DFT results

reaction SiF3-OZr(OH)3 + HF (aqueous Si–O cleavage, Zr silicate cluster model), 3 further explicit waters, etchant at 1 mol/L, associative path by ωB97M-V/SMD//B3LYP-D4 (remark: this method missed its lab check; includes the metal's uptake of water; the metal may hold too few waters; forms with a further bridge, which can be much lower, were left out) => Gibbs energy of the third intermediate relative to the separated reactants (adduct, 25 °C) -57.7 kJ/mol, Gibbs energy of the fourth intermediate relative to the separated reactants (adduct, 25 °C) -53.6 kJ/mol, Gibbs energy of the fifth transition state relative to the separated reactants (Si-O breaks, 25 °C) -32.8 kJ/mol, Gibbs energy of the product complex relative to the separated reactants (25 °C) -52.6 kJ/mol
single Al adatom at a close-packed step of Ag(100) by GGA-PBEsol (remark: the same calculation in r2SCAN+rVV10 missed its lab check on metal adatoms) => adsorption energy at the step's foot, from the free atom (negative if bound) -3.816 eV
monolayer boron phosphide on a polar monolayer of α-In2Se3-type Ga2Se3, 2×2 on √3×√3 cells, rotated by 30°, the polar layer strained to fit, the polar layer's dipole towards boron phosphide, which lies on its fourfold side by rev-vdW-DF2 (remark: not checked against measurements; sensitive to the choice of valence shells) => interlayer binding energy 15.57 meV/Å², interlayer spacing between the facing atomic planes 3.630 Å
bare β-Si3N4 (0001) surface, W atom (bonded to 4 N, and to 3 N of the surface) of intact adsorbed W(NtBu)2(NMe2)2, coverage 0.67 per nm² by PBEsol ΔSCF on r²SCAN+rVV10 geometries (remark: not checked against measurements; the surface is metastable, as it has a lower form; partly dissociated, with a bond stretched by over 18%; less sure, as electrons probably drifted into a level that the hole pulls down; less sure for a transition metal in a compound) => core-level W 4f7/2 binding-energy shift (relative to W bonded to 4 N in gaseous W(NtBu)2(NMe2)2) 1.84 eV
zinc-blende SiGe in #216, Cr on the Si site (Cr_{Si}), an ordered alloy, charge 0, spin 1, about Td symmetry, nucleus: Si with 4 Ge at 2.40 Å, 5.53 Å from the atom with the most spin, mean of 6 alike by PBEsol on HSE06 geometries (remark: may be spin-contaminated) => net spin on the atom (in its Voronoi cell) -0.001 electrons
zinc-blende gallium(III) phosphide, Ir on the Ga site (Ir_{Ga}), net spin 1 μB at charge +1 and 0 μB at charge 0 by HISS (remark: the spin is unsure; a lower electronic state was found; such values missed their lab check) => emission width at 0 K (electron capture at charge +1) 0.11 eV, emission width at 0 K (hole capture at charge 0) 0.16 eV
titanium monocarbide (TiC) in #225, vacancy-assisted Sb migration, on Ti's site, paired with a vacancy of Ti by r²SCAN => Bader charge of Sb (at the transition state) 0.85 e, magnetic moment of Sb (at the transition state) 0 μB, relaxation volume (at the transition state) 11.1 Å³, shortest Sb-C distance (at the transition state) 2.13 Å, shortest Sb-Ti distance (at the transition state) 2.61 Å
tetragonal SrTiO3 in I4/mcm, Nb on Ti's site, charge +1, atom: Sr with 12 O at 2.65 to 2.88 Å, 3.4 Å from the defect by PBEsol ΔSCF on r²SCAN geometries (remark: such values missed their lab check, which had only other elements) => core-level Sr 3d binding-energy shift (relative to the perfect crystal) 0.04 eV
glassy La2Hf2O7, reaction La-O + HF → La-F + H-O of one molecule with one La-O bond, at one 2.58 Å bond picked as typical, with the attacked La bonded to 9 O, and the leaving O to 2 Hf and 2 La at angles of 92°, 98° and 140° to the bond, in the product by r²SCAN+rVV10 (remark: a learned potential made the glass; other bonds change too; the molecule falls apart with no barrier; the attacked bond doesn't fully break) => distance from the attacked La to the leaving O 2.68 Å, distance from the attacked La to the molecule's F 2.27 Å, distance from the molecule's F to the transferred H 3.59 Å, distance from the leaving O to the transferred H 1.00 Å
amorphous In-Zn mixed oxide with a molar In-to-Zn ratio of 5:1, O atom (bonded to 4 In; 3.56 Å from the defect) at an O vacancy holding one H (charge -1; as H on metal; the missing O was bonded to 3 In; nearest metals In at 1.8 Å, In at 2.1 Å, In at 2.4 Å, In at 3.4 Å and In at 3.6 Å) by r²SCAN (remark: such values missed their lab check; a learned potential made the glass; it may ionize in a larger cell; metals trap two of the electrons, and in HSE06 such forms are almost never as stable as charge +1; the sign means little, as η is near 1) => quadrupole coupling C_Q of ¹⁷O 2.74 MHz, field-gradient asymmetry η 0.95
amorphous In-Ga-Zn oxide (In:Ga:Zn = 3:2:1), In atom (bonded to 6 O; 3.97 Å from the defect) at an O vacancy holding one H (charge -1; as H on metal; the missing O was bonded to 1 In, 1 Ga and 1 Zn; nearest metals In at 1.9 Å, Ga at 2.0 Å, Zn at 2.4 Å, In at 2.5 Å and Ga at 3.0 Å) by r²SCAN (remark: not checked against measurements; a learned potential made the glass; it may ionize in a larger cell; metals trap two of the electrons, and in HSE06 such forms are almost never as stable as charge +1; includes a lasting rearrangement of the glass; without the cell's charged background, about 0.2 eV higher per unit of positive charge; with the core hole its sign may differ) => initial-state In 1s binding-energy shift (relative to its element's mean in the defect-free film) -0.14 eV, initial-state In 1s binding-energy shift (relative to the same atom without the defect) 0.03 eV
monoclinic hafnia in #14, Sc on the Hf site complexed with F on the O site (Sc_{Hf}–F_{O}), charge +1, spin 1/2, on the O site with 3 Hf at a mean 2.08 Å, about C1 symmetry, nucleus: O with 3 Hf at 2.04 to 2.15 Å, 2.71 Å from the atom with the most spin by r²SCAN on HSE06 geometries => quadrupole coupling eQVzz/h of ¹⁷O 1.03 MHz, net spin on the atom (in its Voronoi cell) 0.077 electrons